Simulation summary

Q: What does r2SCAN+rVV10 give for the etch step *Ga + *OH + HCl(g) + H2O(g) → *Ga-Cl + H2O(g) + H2O(g) (HCl turning OH into H2O, with H2O as the proton's relay) on (110) surface of GaAs capped with one OH on each top-layer Ga and one H on each top-layer As (A = 1.35 nm² per surface cell) (remark: not checked against measurements; a better way to the gas may need less; the surface is metastable, as it has a lower form)?
A: The energy change on desorption of both gaseous products is 1.41 eV.

Task: estimate the HSE06-D3(BJ)//r2SCAN+rVV10 result for the etch step *Zn + *OH + HF(g) + NH3(g) → *Zn-F + H2O(g) + NH3(g) (HF turning OH into H2O, with NH3 as the proton's relay) on wurtzite ZnO(0001) carrying 5.6 bridging OH groups per nm² (1.08 nm² slab model) (remark: not checked against measurements; a better way to the gas may need less; the polar slab has an unscreened field).
Answer: ΔE for desorbing both volatile reaction products 1.93 eV

Task: estimate the r2SCAN+rVV10 result for the etch step *Hf + *OH + HF(g) + HF(g) → *Hf-F + HF(g) + H2O(g) (HF turning OH into H2O, with a second HF as the proton's relay) on amorphous HfO2 with 6.7 OH per nm² (1.19 nm² cell) (remark: not checked against measurements; a better way to the gas may need less; one patch of a glass that a learned potential made).
Answer: energy change on desorption of both gaseous products 2.07 eV

Q: What does ωB97M-V//r2SCAN+rVV10 give for the etch step (*O)SiF3 + HF(g) + NH3(g) → *OH + NH3(g) + SiF4(g) (HF breaking the last Si-O back bond, with NH3 as the proton's relay; once the site has reacted with 2 HF) on amorphous SiO$_2$ with an OH coverage of 4.1 nm⁻² (one Si at the site coordinated before the step to F at 1.57, 1.57 and 1.57 Å and O at 1.59 Å, 1.45 nm² simulation cell) (remark: not checked against measurements; one patch of a glass that a learned potential made; one site of one small amorphous model; the surface is metastable, as it has a lower form)?
A: The energy change on desorption of both gaseous products is 0.94 eV.

Q: What does rev-vdW-DF2//r2SCAN+rVV10 give for the etch step *Ti + *OH + HF(g) + NH3(g) → *Ti-F + H2O(g) + NH3(g) (HF turning OH into H2O, with NH3 as the proton's relay, with its F going to Ti) on hydroxylated tetragonal SrTiO$_3$(001), SrO termination, with 3.3 and 3.3 nm⁻² of two-Sr-bridging and lattice OH, respectively (A = 1.21 nm² per surface cell) (remark: not checked against measurements; a better way to the gas may need less; the surface is metastable, as it has a lower form)?
A: The energy change on desorption of both gaseous products is 1.32 eV.

Task: estimate the rev-vdW-DF2//r2SCAN+rVV10 result for the etch step *In + *OH + HCl(g) + H2O(g) → *In-Cl + H2O(g) + H2O(g) (HCl turning OH into H2O, with H2O as the proton's relay) on hydroxylated bixbyite In2O3(111), with 3.4 bridging OH per nm² (1.78 nm² cell) (remark: not checked against measurements; includes a rearrangement after desorption).
Answer: ΔE for desorbing both volatile reaction products 1.31 eV